Simulation summary

When Cd1 Mg1 Sb4 Si2 in No. 82 is calculated with HLE16 (remark: doubtful), the mean electronic relative permittivity is 12.09 and the long-wavelength refractive index (mean over directions) is 3.477.
We ran hybrid DFT (HSE06) on In3GaAs3Sb in Pmm2 (remark: without LO-TO splitting) and found that its highest zone-center phonon is 241 cm⁻¹.
When As4 B4 Ga1 Sb1 in No. 44 is calculated with DFT (PBEsol), the bulk modulus is 113 GPa.
When Tl₂CdZnF₆ (thallium cadmium zinc fluoride) in No. 123 (biaxially strained by +2.4% in the (001) plane) is calculated with r2SCAN+SOC, the computed band gap is 4.09 eV.
When PtAu4 in I4/m (-1.5% biaxial strain in the (100) plane) is calculated with PET-OMAD-S (machine-learned potential) (remark: without LO-TO splitting), the highest zone-center phonon is 145 cm⁻¹.
We ran PET-MAD-S 1.6 (machine-learned potential) on Cd3 Mg1 Se1 Te3 in No. 25 (ε = +2% along [010], all other strain components zero) and found that its energy relative to the unstrained cell is 2.442 meV/atom and its uniaxial stress, positive in tension is 1.175 GPa.
We ran DFT (r2SCAN) on Sc2NbZn in P4/mmm (-1.2% biaxial strain in the (100) plane) (remark: without LO-TO splitting) and found that its highest zone-center phonon is 232 cm⁻¹.
We ran DFT (r2SCAN) on Zr4RuAlC2 in P-6m2 and found that its formation energy is -0.67 eV per atom.
We ran PBEsol+SOC on As1 Mg1 P1 Si1 in No. 9 (remark: doubtful: it includes the strain energy of another functional's geometry) and found that its formation energy is -0.35 eV per atom.
When NaLi₂AgI₄ (sodium lithium silver iodide) in No. 121 (-4.5% [110] uniaxial strain) is calculated with DFT (r2SCAN), the static dielectric constant is 5.0.
When Mg2Te3O in P21 is calculated with hybrid DFT (HSE06) (remark: doubtful: it includes the strain energy of another functional's geometry), the formation energy is -1.06 eV per atom.
When InSnBi in F-43m is calculated with PET-OMat-S (machine-learned potential), the volume is 35.0 Å³ per atom.
We ran MS-PBEl on aluminium in No. 63 and found that its density of states within about 0.2 eV of the Fermi level is 0.379 states/eV per atom and its mean Fermi velocity is 13.03 10⁵ m/s.
When the Ti-V-Mo-Ir compound TiVMoIr in No. 216 is calculated with PET-OMat-S (machine-learned potential), the lowest optical phonon at the zone centre (negative if imaginary) is 182.1 cm⁻¹.
We ran SG4 on BiTeO in I4/mmm and found that its computed band gap is 0.00 eV.
We ran r2SCAN+D4 on Al1 In4 P2 Sb3 in No. 8 (biaxially strained by -0.5% in the (001) plane) and found that its energy relative to the unstrained cell is 0.396 meV/atom and its mean in-plane stress, positive in tension is -0.431 GPa.
When HfPtSi (hafnium platinum silicide) in No. 216 (pressure: 7.5 GPa) is calculated with DFT (PBEsol), the computed band gap is 1.41 eV.
We ran hybrid DFT (HSE06) on Rb₃NbO₄ (rubidium niobium oxide) in No. 139 and found that its volume is 18.4 Å³ per atom.
We ran PET-MAD-S 1.6+D3(BJ) (machine-learned potential) on At1 Ca1 Cl1 in No. 129 and found that its highest zone-centre vibration of the computed cell is 239.8 cm⁻¹.
We ran PET-MAD-S 1.6 (machine-learned potential) on MgCO3 in P321 (+1% uniaxial strain along [0001]) and found that its energy relative to the unstrained cell is 0.428 meV/atom and its uniaxial stress, positive in tension is 1.459 GPa.
When C1 N1 Nb1 Ti1 in No. 164 (fixed TiMoCN cell) is calculated with DFT (PBEsol), the phonon-limited resistivity at 300 K is 39.6 μΩ cm.
We ran DFT (PBEsol) on Al3 N2 P1 in No. 157 (remark: without LO-TO splitting) and found that its highest zone-center phonon is 710 cm⁻¹.
We ran DFT (r2SCAN) on HfZrC (hafnium zirconium carbide) in No. 156 and found that its volume is 17.0 Å³ per atom.
When ordered CdS₀.₅Te₀.₅ in No. 115 (ε = +3.6% along [100], all other strain components zero) is calculated with WC, the computed smallest direct gap is 0.271 eV.
When the Y-Cu-Zn compound YCuZn₄ in No. 160 is calculated with DFT (r2SCAN) (remark: without LO-TO splitting), the highest zone-center phonon is 254 cm⁻¹.
When the La-Pt-Cu compound La₂PtCu in No. 38 is calculated with MACE-MPA-0 (machine-learned potential), the lowest optical phonon at the zone centre (negative if imaginary) is 63.08 cm⁻¹.
When Sr2LaFeO6 in Fm-3m is calculated with SCAN (remark: not the ground state), the magnetic moment is 0.30 μB per atom.
We ran DFT (r2SCAN) on Cl3 F1 Rb1 Sb1 in No. 1 and found that its static dielectric constant is 7.8.
When Ga2AlInAs3Sb in Cm is calculated with vdW-DF2, the volume is 28.9 Å³ per atom.
When As4 Cl4 S3 Se1 in No. 8 is calculated with r2SCAN+D3(BJ) (remark: doubtful: the cell and its end members may not have kept one structure), the energy of mixing from AsSCl and AsSeCl in the P21/m structure is -10.60 meV/atom.
When Y3AsTe2 in P-3m1 (+1.5% biaxial strain in the (0001) plane) is calculated with DFT (r2SCAN), the volume is 28.1 Å³ per atom.
When Mo3 S6 Te2 W1 in No. 156 is calculated with rev-vdW-DF2, the computed smallest direct gap is 1.322 eV.